| compound | symmetry | system | functional | result |
|---|---|---|---|---|
| S5Se3Sn3Zr | P3m1, trigonal | neutral missing sulfur atom (site 1 of 5), 36-atom host supercell | HSE06+D3 | calculated maximum bandgap in the neighbourhood of the Fermi energy 1.149 eV; calculated HOMO-LUMO gap 1.149 eV |
| samarium oxide fluoride | Pnma, orthorhombic | - | HSE12 | maximum spin magnetic moment on a single atom 4.882 μB |
| SbScY(1 0 0) slab | P4/nmm, tetragonal | film thickness 10.7 Å | r2SCAN meta-GGA | γ_surf 1.23 J m⁻² |
| La2RhSn4(0 1 0) slab | Amm2, orthorhombic | film thickness 11.5 Å | r2SCAN meta-GGA | calculated electronic band gap 0.00 eV |